Simulation summary

V2Ru2Ga(1 1 0) surface (space group Cmcm), slab thickness = 11.9 Å; r2SCAN+SOC; electronic DOS in a window of about ±0.2 eV centered on the Fermi energy 0.643 states/eV per atom
Au3GaSn(0 1 0) surface (space group P21/m), slab thickness = 6.3 Å; r2SCAN+SOC (remark: doubtful); electronic DOS in a window of about ±0.2 eV centered on the Fermi energy 0.361 states/eV per atom
Pt2PdAl (space group Fmmm), Sn_Al, substitution level 1/8; HISS; electronic DOS in a window of about ±0.4 eV centered on the Fermi energy 0.358 states/eV per atom
Hf2TaNi(1 1 0) surface (space group P4/mmm), slab thickness = 11.0 Å; r2SCAN; electron work function 4.18 eV
CoTeO3 (space group Pnma), (100) surface, 12.0 Å film; HSE06 (remark: not the ground state); average nearest-neighbor distance 1.939 Å; film thickness measured between the outermost atomic centers 10.88 Å; minimum nearest-neighbour distance 1.887 Å
SrCaSn (space group F-43m); PBEsol; modulus of rigidity (Hill average) 17.70 GPa; VRH-averaged elastic modulus E 44.26 GPa; elastic stiffness coefficient c11 60.14 GPa; elastic stiffness coefficient c12 14.23 GPa; elastic stiffness coefficient c44 14.86 GPa
BiAs3Se6(0 1 0) surface (space group P21/m), slab thickness = 7.7 Å; HISS; E_vac − E_CBM 4.57 eV
Sc3Cu2Al (space group P4/mmm), Al_Cu⁰, supercell size: 24 atoms; r2SCAN-L; electronic DOS in a window of about ±0.4 eV centered on the Fermi energy 0.699 states/eV per atom
Sr4Te3 (space group R-3m), V_Te⁰ (site 2 of 2), supercell size: 28 atoms; r2SCAN+D3(BJ); calculated E_gap (HOMO-LUMO) 0.000 eV
V2SnO6 (space group P-31m); HSE06; largest local magnetic moment (spin contribution) 0.984 μB
Yb4Ni8Sn3Pb (space group P4/mmm); PBEsol (remark: doubtful: the average over energy may be far from the value at the Fermi level itself, and can even change the other way); electronic DOS in a window of about ±0.4 eV centered on the Fermi energy 3.640 states/eV per atom
Y3Ag3Al8 (space group C2/m), Zn_Al (5-fold site), substitution level 1/16; r2SCAN+D3(BJ); electronic DOS in a window of about ±0.4 eV centered on the Fermi energy 0.287 states/eV per atom
Ni8Sb (space group I4/mmm); vdW-DF-C09 (remark: doubtful: it includes the strain energy of another functional's geometry); enthalpy of formation 0.01 eV/atom
BaScCuS3 (space group Cmcm), P_S (6-fold site), substitution level 1/18; r2SCAN; lattice parameter along the a axis 3.890 Å; b 13.49 Å; unit-cell parameter c 9.824 Å; ⟨d_NN⟩ at the dopant site 2.254 Å; lattice volume change on a per-atom basis 0.272 %
CaAlSiH (space group P3m1), (11-20) surface, 6.2 Å film; PBEsol; surface energy 1.10 J/m²
TbNi2Si2 (space group I4/mmm), Ga_Si, substitution level 1/10; r2SCAN; electronic DOS in a window of about ±0.4 eV centered on the Fermi energy 0.738 states/eV per atom; spin polarization near the Fermi level -28.58 %; total spin moment per cell 32.18 μB; largest local magnetic moment (spin contribution) 6.096 μB
YPtPdIn (space group F-43m), (110) surface, 9.5 Å film; PBEsol; electronic DOS in a window of about ±0.2 eV centered on the Fermi energy 0.526 states/eV per atom
MgBi2F12 (space group P-1), Cl_F (site 4 of 6), substitution level 1/24; HSE06+D3(BJ); calculated largest energy gap near the Fermi level 5.463 eV; calculated E_gap (HOMO-LUMO) 3.168 eV
MoReS4 (space group Pc), freestanding sheet, 2-layer; rev-vdW-DF2; electron work function 4.62 eV
FePd5(0 1 0) surface (space group Cmmm), slab thickness = 17.2 Å; PBEsol; surface energy 1.80 J/m²
ordered Mg0.5Zn0.5Se (space group Pmc21), As_Se (site 2 of 2), substitution level 1/16; r2SCAN+D3(BJ); calculated largest energy gap near the Fermi level 1.594 eV; calculated E_gap (HOMO-LUMO) 0.605 eV
Sr2ZnGa4Ge3 (space group P-4m2), neutral Ge vacancy (4-fold site), 40-atom cell, from the pure elements; PET-OMat-S (machine-learned potential); E_form 0.21 eV
AmOCl(1 0 0) surface (space group P4/nmm), slab thickness = 5.9 Å; HSE06; ionization potential 5.17 eV
Co3Ni2Cu5 (space group P3m1), Pd_Cu (site 2 of 5), doped with 20% palladium; r2SCAN; electronic DOS in a window of about ±0.4 eV centered on the Fermi energy 0.665 states/eV per atom; spin polarization near the Fermi level -53.60 %; total spin moment per cell 7.181 μB; largest local magnetic moment (spin contribution) 2.060 μB
Ag4Cu(0 0 1) surface (space group C2/c), slab thickness = 6.9 Å; LDA; electron work function 4.85 eV
Hf3Si2(1 0 1) surface (space group P4/mbm), slab thickness = 8.0 Å; HSE06 (remark: doubtful: it includes the strain energy of another functional's geometry); surface energy 2.52 J/m²
ordered Cs0.6Li0.4Br (space group Imm2), Li_i⁰, supercell size: 30 atoms; HSE06; largest host-atom relaxation distance 1.205 Å
YTa2N4 (space group Cmcm), O_N (next to 3 Ta and 2 Y), substitution level 1/24; r2SCAN; substitution energy E_sub -2.39 eV
Ru5Rh(0 0 1) surface (space group C2/m), slab thickness = 8.5 Å; HSE06; electron work function 4.97 eV
rhombohedral BaCeO3(11-20) surface (space group R-3c), slab thickness = 6.2 Å; PBEsol; E_vac − E_CBM 2.74 eV
Fe4Al3Ge (space group P4/mmm), Zn_Al (site 2 of 2), substitution level 1/12; PBEsol+DMFT; maximum dynamically screened moment of a d shell in the paramagnetic state 0.644 μB; maximum equal-time d-shell moment 1.746 μB
Pb8Bi4IBr3 (space group R-3m); r2SCAN; volume 35.7 Å^3/atom